| Compound | System | Method | Remark | Reaction enthalpy ΔH at T = 298 K [eV] |
|---|---|---|---|---|
| reaction Ru(acac)3(g) + 15/2 H2(g) → Ru(s) + 6 CO(g) + 9 CH4(g) | acac: acetylacetonate | ωB97M-V with measured sublimation enthalpies | this method missed its lab check | -3.06 |
| NiSi₂ deposition via Ni(PF₃)₄(g) + Si₂H₆(g) → NiSi₂(s) + 4 PF₃(g) + 3 H₂(g) | - | ωB97M-V with measured sublimation enthalpies and rev-vdW-DF2's formation energy of the solid | this method missed its lab check | -0.53 |
| reaction Mo(N(CH3)2)4(g) + 4 HI(g) → Mo(s) + 2 CH3NCH2(g) + 4 CH3I(g) + 2 NH3(g) | - | CCSD(T) with measured sublimation enthalpies | - | -1.13 |
| reaction Ir(C2H4)2(acac)(g) + 3 (CH3)2NNH2(g) → Ir(s) + 3 CH3NCH2(g) + 2 C2H4(g) + 3 HCN(g) + 2 CO(g) + 13/2 H2(g) | acac: acetylacetonate | ωB97M-V with measured sublimation enthalpies | this method missed its lab check | 5.98 |
| reaction Rh(EtCp)(cod)(g) + 15 O2(g) → Rh(s) + 15 CO2(g) + 21/2 H2(g) | cod: 1,5-cyclooctadiene | ωB97M-V with measured sublimation enthalpies | this method missed its lab check | -61.33 |
| reaction MoBr₄(gas) + 4 SiH₄(gas) ⟶ MoSi₂(solid) + 2 SiBr₂(gas) + 8 H₂(gas) | - | ωB97M-V with measured sublimation enthalpies and rev-vdW-DF2's formation energy of the solid | this method missed its lab check | -2.22 |
| reaction 3 Al(CH3CH(CH2)CH3)3(g) + TaCp(CO)4(g) → Al3Ta(s) + CpH(g) + 4 CH3CH(CH3)CH3(g) + 5 CH3C(CH2)CH3(g) + 4 CO(g) | - | ωB97M-V with measured sublimation enthalpies and rev-vdW-DF2's formation energy of the solid | this method missed its lab check | 1.96 |
| reaction Ni(Me-amd)2(g) + SiH2I2(g) → NiSi(s) + 2 HMe-amd(g) + I2(g) | HMe-amd: N,N'-dimethylacetamidine, Me-amd: N,N'-dimethylacetamidinate | CCSD(T) with measured sublimation enthalpies and rev-vdW-DF2's formation energy of the solid | - | -0.65 |
| reaction AlH3(N(CH3)3)(g) + RuO4(g) → RuAl(s) + 1/6 N(CH3)3(g) + 5/6 CH3NCH2(g) + 5/6 CO(g) + 19/6 H2O(g) | - | ωB97M(2) with measured sublimation enthalpies and rev-vdW-DF2's formation energy of the solid | the same calculation in ωB97M-V missed its lab check | -6.26 |
| reaction Ti(CH3)2Cp2(g) + 2 SiH2Cl2(g) → TiSi2(s) + 12/5 CpH(g) + 4/5 H2(g) + 4 HCl(g) | - | ωB97M-V with measured sublimation enthalpies and rev-vdW-DF2's formation energy of the solid | this method missed its lab check | 3.54 |
| the reaction Ta(N(CH3)2)5(g) + 2 SiH3CH3(g) → TaSi2(s) + 5 HCN(g) + 9/2 H2(g) + 7 CH4(g) | - | ωB97M-V with measured sublimation enthalpies and rev-vdW-DF2's formation energy of the solid | this method missed its lab check | 3.25 |
| net ALD reaction NbF₅(g) + 13/2 Si₂H₆(g) → NbSi₂(s) + 39/4 SiH₄(g) + 5/4 SiF₄(g) | - | CCSD(T) with measured sublimation enthalpies and rev-vdW-DF2's formation energy of the solid | - | -6.43 |